Calculated properties

t-phase ZrO<sub>2</sub> (P42/nmc) with 18.8% Nd (cation-site basis) and 4.69% compensating O vacancies (O-site basis), fully relaxed Zr<sub>26</sub>Nd<sub>6</sub>O<sub>61</sub> supercell, one special quasi-random structure by r2SCAN+rVV10 (remark: not checked against measurements; the tetragonal cell is distorted, and is tetragonal only on average; nearer to cubic than to tetragonal) => mean optical dielectric constant 4.92
amorphous Si3N4 with 4.3 NH2 and 4.3 NH per nm², carrying the product of N-H* + MoOF4 → N-MoOF3* + HF, reaction MoOF3* + H2 → MoHOF2* + HF, 1.16 nm² cell, gas at 10 Pa by transition-state theory on rev-vdW-DF2//r2SCAN+rVV10 (remark: not checked against measurements; its edge-sharing tetrahedra may be unusually reactive; one patch of a glass that a learned potential made; the slab has a lower form; with estimated vibrations) => E<sub>A</sub> (Arrhenius) for volatile product desorption at 250 °C 0.44 eV, log10[k<sub>des</sub>(product) (s⁻¹)] at 250 °C 11.9
amorphous InGaZnO<sub>4</sub> generated with a cooling rate of 270 K/ps, O atom (bonded to 1 Ga and 3 Zn; 3.56 Å from the defect) at interstitial H (charge +1; as a hydroxyl; nearest metals In at 2.7 Å, Zn at 2.8 Å, In at 2.8 Å, In at 3.1 Å and In at 3.1 Å) by DFT-r2SCAN (remark: such values missed their lab check; a learned potential made the glass; includes a lasting rearrangement of the glass; the sign means little, as η is near 1) => C_Q (e²qQ/h) of ¹⁷O 2.26 MHz, EFG asymmetry parameter η 0.91
the aqueous cleavage of the Si-Cl bond of SiCl2(OH)-Cl by water (helped by HF), 3 further explicit waters, etchant at 1 mol/L, associative path by ωB97M-V/SMD//B3LYP-D4 (remark: this method missed its lab check) => electronic energy of the post-reactive complex measured from the reactants at infinite separation -76.0 kJ/mol
a-WO<sub>3</sub> surface (4.1 OH nm⁻²) representing the native oxide of tungsten, reaction HfCp2Me2 → Hf(C5H5)2Me* + Me* (HfCp2Me2 = bis(cyclopentadienyl)dimethylhafnium), simulation cell cross-section 1.46 nm² by rev-vdW-DF2//r2SCAN+rVV10 (remark: not checked against measurements; one patch of a glass that a learned potential made) => reaction energy with the products still adsorbed, referenced to the separated reactants -1.41 eV
AlNi (No. 221), under uniaxial tension along [100], all other stress components relaxed by DFT-r2SCAN (remark: past the first instability in r2SCAN) => energy relative to the unstrained structure at 40% tensile strain 338.4 meV atom⁻¹, energy relative to the unstrained structure at 42.5% tensile strain 388.6 meV atom⁻¹, energy relative to the unstrained structure at 45% tensile strain 442.2 meV atom⁻¹, energy relative to the unstrained structure at 47.5% tensile strain 498.7 meV atom⁻¹, energy relative to the unstrained structure at 50% tensile strain 557.6 meV atom⁻¹, energy relative to the unstrained structure at 52.5% tensile strain 618.6 meV atom⁻¹
reaction MoH(Cp)* → Mo(Cp)* + H* on Mo(110) by r2SCAN+rVV10//rev-vdW-DF2 (remark: the same calculation in rev-vdW-DF2 missed its lab check) => barrier height from the adsorbed reactant to the transition state 0.34 eV
Au + O⁻ dissociation channel of gas-phase AuO⁻ by ωB97M-V//ωB97X-D3(BJ) (remark: not checked against measurements; includes a large, rough spin-orbit shift; unsure, as CCSD(T) disagrees; may be wrong, to judge by measurements) => energy change on dissociation at 0 K 2.76 eV
α-cristobalite SiO<sub>2</sub>(101) with a single-silanol density of 4.9 nm⁻², band of the scissor of CH2 bonded to two C (one mode per cell) at the reacting site after the step O-H* + Ru(EtCp)(dmpd) → O-Ru(EtCp)* + Hdmpd (dmpd = 2,4-dimethylpentadienyl), supercell cross-section 1.6 nm² by DFT-PBEsol (remark: not checked against measurements; the product may have lower forms; rough, from few k-points) => infrared intensity per cell, sum of the two in-plane polarizations 6.1 km/mol
Au interstitial in hydrogenated amorphous silicon (a-Si:H, 10 at.% H), charge q = 0, average of all cells by DD-PBE0 on r2SCAN geometries (remark: not checked against measurements; a learned potential made the glass; charge or spin leaves the guest in some cells; an electronic state is unsure; a saddle is unconfirmed; a lower path may be missing) => energy barrier to migrate 10 Å from the most stable site 1.64 eV
bare W(110) surface, bis(ethylbenzene)molybdenum adsorbed, simulation cell cross-section 1.13 nm² by rev-vdW-DF2//r2SCAN+rVV10 (remark: this method missed its lab check on desorption; a lower, reacted state exists; a structure isn't fully relaxed; crowded by its periodic images; the adsorbed molecule has a nearly broken bond) => molecular ΔE<sub>ads</sub> (negative for binding) -4.07 eV
Zn at the Σ5 (001) twist grain boundary in fcc Cu, substituting for Cu, 3.13 solute atoms per nm² by DFT-r2SCAN => nearest-neighbor Zn-Cu distance (shortest) 2.62 Å, Bader charge of the Zn solute 0.27 e, expansion normal to the boundary relative to the clean boundary 0.05 Å
free pair of neutral calcium atoms, CM-frame energies, classical scattering off the repulsive wall of the lowest electronic state found by scalar-relativistic CCSD(T) (remark: not checked against measurements; less sure, as one determinant describes the pair poorly) => momentum-transfer cross section at 100 eV 3.72 Å², momentum-transfer cross section at 300 eV 2.03 Å², momentum-transfer cross section at 1000 eV 0.963 Å², momentum-transfer cross section at 3000 eV 0.427 Å²
uncovered monoclinic HfO<sub>2</sub> (-111), etch step ClF3(g) → ClF (on 1 O) + 2 F (each on 1 Hf) (ClF3 breaking its Cl-F bond), 1.31 nm^2 surface supercell by r2SCAN+rVV10 (remark: not checked against measurements) => adsorption energy of the reactant in the initial state, negative when bound -1.28 eV, ΔE from the separated reactants to the product -3.93 eV
CH2N adsorbed on Si-terminated ZrSi2(021) (axes c < a < b) by rev-vdW-DF2 => d<sub>min</sub>(C–Zr), adsorbate C to surface Zr 2.53 Å, d<sub>min</sub>(N–Si), adsorbate N to surface Si 1.79 Å, d<sub>min</sub>(N–Zr), adsorbate N to surface Zr 2.29 Å, maximum C-H bond length within the adsorbate 1.10 Å, C–N bond distance in the adsorbate 1.37 Å
a-In–Ga–Zn–O with cation ratio In:Ga:Zn = 2:3:1, In atom (bonded to 6 O; to 5 O without the defect; 2.89 Å from the defect) at interstitial H (charge -1; as a hydroxyl; nearest metals Ga at 2.5 Å, Ga at 2.6 Å, Ga at 2.6 Å, In at 2.9 Å and In at 2.9 Å) by DFT-r2SCAN (remark: not checked against measurements; a learned potential made the glass; it may ionize in a larger cell; metals trap two of the electrons, and in HSE06 such forms are almost never as stable as charge +1; without the cell's charged background, about 0.2 eV higher per unit of positive charge; with the core hole its sign may differ) => In 1s BE shift (initial state only) vs. mean In BE of the defect-free film 0.29 eV, In 1s binding energy shift in the initial-state approximation, relative to the same atom without the defect 0.11 eV
gaseous SnCl2(OMe2), name: dichloro(dimethyl ether)tin by ωB97M-V//ωB97X-D3(BJ) (remark: not checked against measurements) => IE_v 9.26 eV, adiabatic ionization energy 8.73 eV, adiabatic electron affinity (anion is a weakly bound complex of fragments) 1.10 eV, vertical photodetachment energy of the anion (loosely associated fragments) 1.94 eV
clean adatom-covered Si(111)-(2×2) surface, reaction PH3(g) → PH2* + H* (dissociative adsorption; PH2 goes to the Si rest atom and H to the Si adatom) at an adatom and the nearest rest atom (bare Si and bare Si), periodic surface cell, 1.54 nm² by r2SCAN+rVV10 (remark: not checked against measurements) => ΔE<sub>rxn</sub> from the separated reactants to the product -2.03 eV
a shorted capacitor of tetragonal (P4mm) PbTiO3 (001) between Pt(001) electrodes, 17 cation planes thick, ending in TiO2, fcc Pt strained to fit the film, abrupt single-domain model by PBEsol with a finer k-mesh on r2SCAN+rVV10 geometries (remark: the same calculation in r2SCAN+rVV10 missed its lab check; a band edge may be pinned at the Fermi level; includes any change in the interface's bonding) => ΔΦ<sub>B</sub> for electrons (P away from electrode − P toward electrode) 0.50 eV
Rh3P2 (P-4m2) by rev-vdW-DF2 (remark: has imaginary modes) => minimum P-P distance 3.349 Å, shortest P-Rh interatomic distance 2.313 Å, minimum Rh-Rh distance 2.845 Å
Ga in place of one Ru atom 4.2 Å below the Ru(0001) surface by rev-vdW-DF2 (remark: this method missed its lab check on pure metals) => E<sub>form</sub>(Ga_Ru) with respect to GaH<sub>3</sub>(g) − 3/2 H<sub>2</sub>(g) and solid Ru -1.48 eV
clean Si0.25Ge0.75(001)-2×1, band of the Si-Si stretch of SiH3 bonded to Si (mixed with the motion of the slab's own bonds; one mode per cell) at the reacting site after the step SiH4(g) → SiH3* + H* (at the two atoms of one dimer (bare Si and bare Si)), supercell cross-section 2.5 nm² by DFT-PBEsol (remark: the product may have lower forms) => ω<sub>harm</sub> 451 1/cm
gas-phase reaction ZrCl3(NEtMe) → ZrCl2(NEtMe) + Cl by ωB97M(2)//PBE0-D3(BJ) (remark: not checked against measurements) => bond dissociation enthalpy at 298 K 488.1 kJ/mol
AlMe3 adsorbed on fluorinated wurtzite ZnO(10-10), with 11.9 F per nm², coverage 0.75 × 10¹⁴ cm⁻², molecular state by RPA+rSE@PBEsol//r2SCAN+rVV10 (remark: not checked against measurements; counts from the monomer, though the vapour can be largely dimers; the surface is metastable, as it has a lower form; a bond of the surface opens) => adsorbate binding energy E<sub>b</sub> (more negative = stronger binding) -1.33 eV